Calculated properties

## cesium iron molybdenum oxide (CsFeMo2O8) (space group P-3)
r²SCAN+U results
rms displacement of Cs along c at 298 K: 0.144 Å
rms thermal displacement of Cs atoms normal to the c axis at 298 K: 0.154 Å
rms displacement of Fe along c at 298 K: 0.144 Å
rms thermal displacement of Fe atoms normal to the c axis at 298 K: 0.090 Å
rms displacement of Mo along c at 298 K: 0.129 Å
rms thermal displacement of Mo atoms normal to the c axis at 298 K: 0.097 Å

## rubidium copper vanadium sulfide (RbCu2VS4) (space group Ama2)
r²SCAN with spin–orbit coupling results
remark: The undoped crystal's own electrons and holes change the coefficient by 10 μV/K or more up to 10¹⁸ per cm³ at 900 K, and the second set's often at heavier doping and lower temperature too. Those values hang on the gap, and on giving electrons and holes the same relaxation time. r2SCAN usually makes a gap too narrow. HSE06 gives these bands a gap of 2.13 eV
intrinsic carrier density at 600 K: 3.8e+15 cm⁻³
intrinsic carrier density at 900 K: 4.6e+17 cm⁻³

## Gd2O2Te (space group I4/mmm)
r2SCAN results
remark: without LO-TO splitting
highest optical phonon frequency at Γ: 491 1/cm

## Sr2SnBiP (space group P21/m)
r²SCAN with spin–orbit coupling results
remark: The undoped crystal's own electrons and holes change the coefficient by 10 μV/K or more up to 10¹⁹ per cm³ at 600 K and up to 10²⁰ at 900 K, and the second set's often at heavier doping and lower temperature too. Those values, of which some even have their sign reversed, hang on the gap, and on giving electrons and holes the same relaxation time. r2SCAN usually makes a gap too narrow. HSE06 gives these bands a gap of 0.40 eV
σ/τ (undoped, best-conducting axis, 300 K): 0.0081 ×10¹⁸ per Ω m s
σ/τ (undoped, best-conducting axis, 600 K): 0.45 ×10¹⁸ per Ω m s
σ/τ (undoped, best-conducting axis, 900 K): 2.1 ×10¹⁸ per Ω m s
relaxation-time-normalized conductivity at room temperature (undoped, second-highest principal value): 0.0029 ×10¹⁸ per Ω m s
relaxation-time-normalized conductivity at 600 K (undoped, second-highest principal value): 0.16 ×10¹⁸ per Ω m s
relaxation-time-normalized conductivity at 900 K (undoped, second-highest principal value): 0.77 ×10¹⁸ per Ω m s